compound	case	theory	remark	result
sapphire (aluminium oxide)	F substituting for O paired with H at an interstitial site, overall spin moment 1 μB when the defect charge is +3, 0 μB when it is +2, metastable arrangement when it is +3	HISS	the pair isn't bound at some charges	mass-weighted lattice relaxation ΔQ between the +3 and +2 charge states 1.70 amu^½ Å; largest shift in atomic position between the relaxed +3 and +2 charge states 0.19 Å
post-reactive complex in the gas-phase abstraction reaction of SiH2I2 with NH2 to give SiHI2 and NH3	doublet state	r²SCAN-D4//ωB97X-D3(BJ)	not checked against measurements	relative enthalpy at 298 K (vs. separated reactants) -117.5 kJ/mol